{"compound": "Nb2CrMn", "space_group": "Fm-3m", "system": "+1% uniaxial strain along [001]", "method": "DFT-HSE06", "DOS near E_F (about ±0.2 eV) [states/eV per atom]": 0.699, "mean carrier speed at the Fermi energy [10⁵ m/s]": 4.825, "strain energy E_s [meV atom⁻¹]": 1.577, "longitudinal stress in uniaxial tension (+) or compression (−) [GPa]": 3.728}
{"compound": "NbSiAs", "space_group": "P4/nmm", "method": "DFT (LDA)", "DOS near E_F (about ±0.2 eV) [states/eV per atom]": 0.194}